PBEsol on r²SCAN geometries gives Sn_Ni substitutional defect in amorphous Ni₅₅W₄₅ (mean over sites) (remark: not checked against measurements; a learned potential made the glass; some hops end in hardly any well; only 1 site gave a value; sites were chosen for an easy hop of the host's atom) a barrier to hop into a neighbouring Ni vacancy of 1.48 eV. r2SCAN meta-GGA predicts that In_Ni substitutional defect in amorphous Ni₅₀Ta₅₀ (mean over sites) (remark: not checked against measurements; a learned potential made the glass; some hops end in hardly any well; only 1 site gave a value; sites were chosen for an easy hop of the host's atom) has a barrier to hop into a neighbouring Ni vacancy of 2.96 eV.